{"formula": "cubic InWO3", "sg": "Pm-3m", "case": "-0.75% uniaxial strain along [001]", "xc": "DFT (PBEsol)", "E_strain [meV atom⁻¹]": 0.832, "stress along the uniaxial loading direction (positive for tension) [GPa]": -2.715}
{"formula": "rhombohedral Y6ScInN8", "sg": "R-3m", "case": "-1% biaxial strain in the (10-10) plane", "xc": "PET-OMat-S (machine-learned potential)", "E_strain [meV atom⁻¹]": 3.097, "average in-plane stress (tensile positive) [GPa]": -3.559}
{"formula": "tetragonal LiLaIn6", "sg": "P4/mmm", "case": "+2% uniaxial strain along [110]", "xc": "MACE-MPA-0 (machine-learned potential)", "E_strain [meV atom⁻¹]": 1.398, "stress along the uniaxial loading direction (positive for tension) [GPa]": 0.854}
{"formula": "AlPO4", "sg": "P21", "case": "-1.5% biaxial strain in the (010) plane", "xc": "DFT-LDA", "E_strain [meV atom⁻¹]": 1.140, "average in-plane stress (tensile positive) [GPa]": -0.987}
{"formula": "tetragonal HfTiN2", "sg": "P4/mmm", "case": "+2% biaxial strain in the (001) plane", "xc": "DFT (PBEsol)", "remark": "doubtful", "E_strain [meV atom⁻¹]": 15.45}
{"formula": "Al8P7As", "sg": "Cm", "case": "+2% biaxial strain in the (010) plane, other dimensions held", "xc": "DFT (PBEsol)", "E_strain [meV atom⁻¹]": 9.580, "average in-plane stress (tensile positive) [GPa]": 3.513}
{"formula": "monoclinic In2GeSiO7", "sg": "Cm", "case": "+2% uniaxial strain along [010]", "xc": "DFT (PBEsol)", "E_strain [meV atom⁻¹]": 1.490, "stress along the uniaxial loading direction (positive for tension) [GPa]": 2.085}
{"formula": "chalcopyrite CuGaSe2", "case": "+1.2% biaxial strain in the (001) plane", "xc": "DFT (PBEsol)", "E_strain [meV atom⁻¹]": 1.541, "average in-plane stress (tensile positive) [GPa]": 0.965}